Compound & Case & Theory & Remark & Result \\
\hline
otherwise H-saturated Si(110) & reaction PH2C(CH3)3(g) → PHC(CH3)3* + H* (dissociative adsorption) at two bonded surface atoms (bare Si and bare Si), 1.25 nm² cell & r2SCAN+rVV10 & this method missed its lab check on barriers & transition-state energy relative to the adsorbed state 0.72 eV; apparent barrier referenced to separated reactants -0.85 eV; E$_{a}$,rev 1.34 eV \\
α-cristobalite SiO$_{2}$(101) surface with a single-silanol density of 4.9 nm⁻² & reaction O-Ru(EtCp)* + H2O + H2O → O-Ru(OH)* + EtCpH + H2O (co-reactant's ligand exchange; following O-H* + Ru(EtCp)(dmpd) → O-Ru(EtCp)* + Hdmpd; the grafted Ru is bonded to one O and one OH of the surface; dmpd = 2,4-dimethylpentadienyl), 1.63 nm² cell & rev-vdW-DF2//r2SCAN+rVV10 & r2SCAN+rVV10 missed its lab check on barriers; a lower path may exist; a spin crossing wasn't calculated & transition-state energy relative to the adsorbed state 1.24 eV; apparent barrier referenced to separated reactants -0.31 eV \\
pristine TiN(100) & reaction WCl5 → WCl4* + Cl* at a full inhibitor layer of acetylacetone (enol) (bound by Hacac → C5H7O2* + ½ H2; 3.4 per nm²), 1.78 nm² cell & rev-vdW-DF2//r2SCAN+rVV10 & not checked against measurements; the adsorbed precursor is ionized, so this holds only at about one per cell & ΔE‡ (from the adsorbed state) 1.74 eV \\
otherwise H-covered Si(001)-2×1 & reaction SiH2Cl2(g) → SiH2Cl* + Cl* (dissociative adsorption) at neighbouring atoms of two dimers in one row (bare Ge and bare Ge), 2.36 nm² cell & RPBE//r2SCAN+rVV10 & r2SCAN+rVV10 missed its lab check on barriers; a barrierless path may exist & transition-state energy relative to the adsorbed state 0.37 eV; apparent barrier referenced to separated reactants 0.42 eV; E$_{a}$,rev 1.48 eV; overall energy barrier (largest rise from any state to a later one) 0.42 eV \\